{"compound": "TiTaMoSi6 (titanium tantalum molybdenum silicide)", "space_group": "P2", "method": "PET-MAD-S 1.6 (machine-learned potential)", "bulk modulus [GPa]": 170}
{"compound": "InBP2", "space_group": "R3m", "method": "PET-OMat-S (machine-learned potential)", "bulk modulus [GPa]": 81}